DFT results

Mn<sub>5</sub>PtCo<sub>6</sub> (Cmmm, orthorhombic) by MACE-MPA-0 (machine-learned potential) → ΔH<sub>f</sub> -0.03 eV atom⁻¹
ordered PbSe<sub>0.5</sub>S<sub>1.5</sub> (Fmm2, orthorhombic) by r²SCAN → atomic volume 24.7 Å^3/atom
ScAuGa (P-62m, hexagonal) by LDA → theoretical band gap 0.00 eV
Ga5PAs4 (Imm2), +1.5% biaxial strain in the (001) plane by PET-OMat-S (machine-learned potential) → atomic volume 23.6 Å^3/atom
LaCoAs2 (P4/nmm), on the lattice of LaCoSb2 by PBEsol → D(E) averaged from about 0.2 eV below to about 0.2 eV above E<sub>F</sub> 0.595 states/eV per atom, spin polarisation in the vicinity of the Fermi level 2.69 %, highest spin moment of any atom 0.941 Bohr magnetons, magnetocrystalline anisotropy energy (MAE, easy axis positive) 0.004 meV atom⁻¹, E<sub>MCA</sub>/V (easy axis positive) 0.028 MJ/m³, orbital magnetic moment of the most magnetic element 0.058 Bohr magnetons
Cu<sub>4</sub>ZrSnTe<sub>6</sub> (Cm, monoclinic) by MACE-MPA-0 (machine-learned potential) → bulk modulus K 42 GPa
Ba<sub>2</sub>GaNbO<sub>6</sub> (P4/mmm, tetragonal), uniaxially strained by -1.6% along [100] by HSE06 → theoretical band gap 2.10 eV
Mg<sub>2</sub>TiO<sub>4</sub> (Imma, orthorhombic) by HSE06 → D<sub>calc</sub> 3.570 g/cc, mean nearest-neighbour (NN) spacing 1.897 Å, lattice constant a 5.872 Å, b lattice parameter 12.04 Å, lattice constant c 8.449 Å, mean distance d<sub>avg</sub> of the 4 nearest atoms from the Ti site 1.824 Å [lab value: Mg2TiO4 (cubic, Fd-3m): density 3520 kg/m³, or 3.52 g/cm³]
Ag3Cu5 (P2/m), -1.5% biaxial strain in the (001) plane by PET-OMat-S (machine-learned potential) → E<sub>strain</sub> 1.518 meV atom⁻¹, average in-plane normal stress (+ tensile, − compressive) -1.222 GPa
SrGa<sub>2</sub>P<sub>2</sub> (P6<sub>3</sub>/mmc, hexagonal) by PET-OMat-S (machine-learned potential) → C<sub>44</sub> 44.75 GPa, polycrystalline Poisson's ratio ν (Hill average) 0.201, speed of sound (longitudinal, polycrystalline) 5.346 km s⁻¹, transverse elastic wave velocity in the polycrystal 3.271 km s⁻¹, elastic Debye temperature θ<sub>D</sub> 378.7 K
Al4InP2Sb3 (Imm2), +0.75% uniaxial strain along [001] by HSE06 → theoretical band gap 1.38 eV
Cd2Mg3S3Se2 (Imm2) by PET-OMAD-S (machine-learned potential) → G<sub>Hill</sub> 15.65 GPa, E<sub>VRH</sub> 42.78 GPa, polycrystalline Poisson's ratio ν (Hill average) 0.366, speed of sound (longitudinal, polycrystalline) 4.477 km s⁻¹, transverse elastic wave velocity in the polycrystal 2.055 km s⁻¹, elastic Debye temperature θ<sub>D</sub> 236.7 K
Ta<sub>6</sub>CrOsRu<sub>4</sub> (Immm, orthorhombic) by HSE06 → D(E) averaged from about 0.4 eV below to about 0.4 eV above E<sub>F</sub> 0.631 states/eV per atom
FeRuPt<sub>4</sub>Ni<sub>4</sub> (P4mm, tetragonal) by r²SCAN → D(E) averaged from about 0.2 eV below to about 0.2 eV above E<sub>F</sub> 0.947 states/eV per atom, spin polarisation in the vicinity of the Fermi level -38.79 %, highest spin moment of any atom 3.175 Bohr magnetons
CsHI2 (I4/mcm), -1% uniaxial strain along [100] by PBEsol → atomic volume 40.5 Å^3/atom
In<sub>4</sub>PbGe<sub>3</sub>Te<sub>4</sub> (Pm, monoclinic) by HSE06+D3(BJ) → atomic volume 31.1 Å^3/atom
La<sub>2</sub>FeNiO<sub>6</sub> (R-3, rhombohedral) by LDA (remark: doubtful: the cells may be in different spin or electronic states, so their differences needn't come from the stated change) → highest spin moment of any atom 2.013 Bohr magnetons
Ca2PbBiO6 (R3) by MACE-MPA-0 (machine-learned potential) → ΔH<sub>f</sub> -1.96 eV atom⁻¹
SrPt<sub>4</sub>As<sub>6</sub> (C2/c, monoclinic) by MACE-MPA-0 (machine-learned potential) → ΔH<sub>f</sub> -0.68 eV atom⁻¹
FeCu4Ni4 (I4/mmm) by PBEsol → atomic volume 10.9 Å^3/atom
GeAs<sub>4</sub>STe<sub>6</sub> (P-3m1, trigonal), (0001) biaxial strain, ε = +1% by r²SCAN+rVV10 → lattice strain Δd/d<sub>0</sub> of the (0001) planes -1.117 %
WNbPt<sub>2</sub> (Cmmm, orthorhombic) by SevenNet-l3i5 (machine-learned potential) → bulk modulus K 267 GPa
Sc<sub>3</sub>Ag<sub>2</sub>In (P4/mmm, tetragonal), lattice parameters set to Sc<sub>3</sub>Zn<sub>2</sub>In values by PBEsol → C<sub>33</sub> 121.8 GPa, C<sub>44</sub> 66.18 GPa, polycrystalline Poisson's ratio ν (Hill average) 0.341, speed of sound (longitudinal, polycrystalline) 4.805 km s⁻¹, transverse elastic wave velocity in the polycrystal 2.358 km s⁻¹, elastic Debye temperature θ<sub>D</sub> 294.4 K
PdCu<sub>2</sub>Al<sub>3</sub> (P4/mmm, tetragonal), (001) biaxial strain, ε = +0.8% by PBEsol → D(E) averaged from about 0.2 eV below to about 0.2 eV above E<sub>F</sub> 0.253 states/eV per atom, E<sub>strain</sub> 0.616 meV atom⁻¹, average in-plane normal stress (+ tensile, − compressive) 1.171 GPa